{"compound": "amorphous InGaZnO_x (In/Ga/Zn molar ratio 4/1/1)", "system": "O atom (bonded to 2 In and 2 Zn at 1.96 to 2.24 Å), defect-free, quenched sample 6", "method": "r2SCAN with semicore states", "remark": "such values missed their lab check; a learned potential made the glass", "C_Q (e²qQ/h) of ¹⁷O [MHz]": -1.04}
{"compound": "amorphous In-Ga-Zn oxide (In:Ga:Zn = 3:2:1)", "system": "O atom (bonded to 2 In and 1 Ga; 3.61 Å from the defect) at an O vacancy (charge +2; the missing O was bonded to 3 In; nearest metals In at 2.0 Å, In at 2.3 Å, In at 2.4 Å, Ga at 3.1 Å and Ga at 3.4 Å)", "method": "r²SCAN", "remark": "such values missed their lab check; a learned potential made the glass", "C_Q (e²qQ/h) of ¹⁷O [MHz]": 5.48, "quadrupolar asymmetry": 0.35}
{"compound": "amorphous ternary oxide containing indium and gallium in a mole ratio of 2 to 1", "system": "O atom (bonded to 2 In and 2 Ga; 2.92 Å from the defect) at interstitial H (charge +1; as a hydroxyl; nearest metals Ga at 2.4 Å, Ga at 2.4 Å, Ga at 2.4 Å, In at 2.8 Å and In at 2.9 Å)", "method": "LAK on r2SCAN geometries", "remark": "such values missed their lab check; a learned potential made the glass", "C_Q (e²qQ/h) of ¹⁷O [MHz]": 1.70}
{"compound": "amorphous Ga-Zn oxide (Ga:Zn = 1:1)", "system": "O atom (bonded to 2 Ga and 1 Zn; 2.46 Å from the defect) at interstitial H (charge -1; as H on metal; nearest metals Zn at 1.6 Å, Ga at 1.8 Å, Zn at 2.4 Å, Ga at 3.0 Å and Zn at 3.1 Å)", "method": "LAK on r2SCAN geometries", "remark": "such values missed their lab check; a learned potential made the glass; usually not the lowest form at this charge", "C_Q (e²qQ/h) of ¹⁷O [MHz]": 5.00}
{"compound": "amorphous ternary oxide containing indium and gallium in a mole ratio of 1 to 2", "system": "O atom (bonded to 1 In and 2 Ga at 1.86 to 2.06 Å), defect-free, quenched sample 4", "method": "LAK on r2SCAN geometries", "remark": "such values missed their lab check; a learned potential made the glass", "C_Q (e²qQ/h) of ¹⁷O [MHz]": 4.10}
{"compound": "amorphous ternary oxide containing gallium and zinc in a mole ratio of 2 to 1", "system": "O atom (bonded to 3 Ga and 1 Zn at 1.88 to 2.28 Å), defect-free, quenched sample 5", "method": "r2SCAN with semicore states", "remark": "such values missed their lab check; a learned potential made the glass", "C_Q (e²qQ/h) of ¹⁷O [MHz]": -3.45}
{"compound": "amorphous InGaZnO_x (In/Ga/Zn molar ratio 5/1/6)", "system": "O atom (bonded to 1 In and 3 Zn; 2.66 Å from the defect) at an O vacancy holding two H (charge +2; as one H on metal and a hydroxyl; the missing O was bonded to 1 In and 2 Zn; nearest metals Zn at 1.9 Å, Zn at 2.0 Å, In at 2.2 Å, Zn at 2.7 Å and Zn at 3.1 Å)", "method": "LAK on r2SCAN geometries", "remark": "such values missed their lab check; a learned potential made the glass", "C_Q (e²qQ/h) of ¹⁷O [MHz]": -1.97}
{"compound": "amorphous In-Zn oxide (In:Zn = 1:2)", "system": "O atom (neighbours Zn at 1.93 Å (which has 4 O), Zn at 1.97 Å (4 O), Zn at 1.97 Å (4 O), In at 2.20 Å (5 O); 2.74 Å from the defect) at an O vacancy (charge 0; the missing O was bonded to 2 In and 2 Zn; nearest metals Zn at 1.7 Å, In at 2.1 Å, In at 2.1 Å, Zn at 2.7 Å and Zn at 3.3 Å)", "method": "HSE06 on r2SCAN geometries", "remark": "such values missed their lab check; a learned potential made the glass; it may ionize in a larger cell; the sign means little, as η is near 1", "C_Q (e²qQ/h) of ¹⁷O [MHz]": -2.07, "quadrupolar asymmetry": 0.92}
{"compound": "amorphous InGaZnO_x (In/Ga/Zn molar ratio 1/2/1)", "system": "O atom (bonded to 1 In and 2 Ga; 3.16 Å from the defect) at interstitial H (charge -1; as a hydroxyl; nearest metals Zn at 2.5 Å, Zn at 2.5 Å, Ga at 2.6 Å, Ga at 2.6 Å and Ga at 2.9 Å)", "method": "LAK on r2SCAN geometries", "remark": "such values missed their lab check; a learned potential made the glass; metals trap two of the electrons, and in HSE06 such forms are almost never as stable as charge +1; includes a lasting rearrangement of the glass", "C_Q (e²qQ/h) of ¹⁷O [MHz]": 5.93}
{"compound": "amorphous InGaZnO_x (In/Ga/Zn molar ratio 2/1/1)", "system": "O atom (bonded to 2 Ga and 1 Zn; 2.83 Å from the defect) at interstitial H (charge +1; as a hydroxyl; nearest metals Zn at 2.5 Å, In at 2.5 Å, Ga at 2.7 Å, In at 2.7 Å and In at 2.9 Å)", "method": "r²SCAN", "remark": "such values missed their lab check; a learned potential made the glass; includes a lasting rearrangement of the glass", "C_Q (e²qQ/h) of ¹⁷O [MHz]": -5.18, "quadrupolar asymmetry": 0.82}
{"compound": "amorphous InGaZnO_x (In/Ga/Zn molar ratio 2/1/3)", "system": "O atom (bonded to 2 In and 1 Zn; 3.88 Å from the defect) at interstitial H (charge -1; as a hydroxyl; nearest metals Zn at 2.2 Å, In at 2.4 Å, In at 2.6 Å, Zn at 2.7 Å and Zn at 2.8 Å)", "method": "HSE06 on r2SCAN geometries", "remark": "such values missed their lab check; a learned potential made the glass; it may ionize in a larger cell; metals trap two of the electrons, and in HSE06 such forms are almost never as stable as charge +1", "C_Q (e²qQ/h) of ¹⁷O [MHz]": 4.83}
{"compound": "amorphous Ga-Zn oxide (Ga:Zn = 5:1)", "system": "O atom (bonded to 2 Ga and 1 Zn at 1.82 to 2.02 Å), defect-free, quenched sample 3", "method": "LAK on r2SCAN geometries", "remark": "such values missed their lab check; a learned potential made the glass", "C_Q (e²qQ/h) of ¹⁷O [MHz]": 6.19}